Simulation summary

When Ba4O12ThTi3 (space group #160) (window: 120 400) is calculated with GGA-PBEsol, the scattering efficiency S of the strongest band at Raman shifts from 120 to 400 cm⁻¹ is 101.4 10⁻⁹ per cm and steradian, the differential Raman cross-section per unit volume summed over all non-LO lines between 120 and 400 cm⁻¹ is 593.9 10⁻⁹ per cm and steradian, the peak area of the strongest Raman mode in the 120–400 cm⁻¹ region normalized to the area of the entire spectrum is 5 % and the highest Γ-point phonon frequency without LO–TO splitting is 769 cm^-1.